Calculated properties

compound, symmetry, case, functional, remark, "log₁₀ K_pair at 100 °C (dilute-limit equilibrium ratio of pair concentration to the product of isolated-solute concentrations, all per host atom)", "log₁₀ K_pair at 400 °C (dilute-limit equilibrium ratio of pair concentration to the product of isolated-solute concentrations, all per host atom)"
Cu, Fm-3m, "interstitial C paired with Zr substituting for Cu, 108-site supercell", PBEsol on rescaled r²SCAN geometries, "not checked against measurements; only an order of magnitude, with no vibrational entropy", 7.2, 4.5
Al, Fm-3m, "Ru-Ru pair (Ru on Al's site), 108-site supercell", PBEsol on rescaled r²SCAN geometries, "not checked against measurements; takes r2SCAN's k-mesh correction, which is too large for this functional; the interaction reaches far, so further shells and periodic images may matter; may not be converged with the k-mesh; only an order of magnitude, with no vibrational entropy", 3.9, 2.7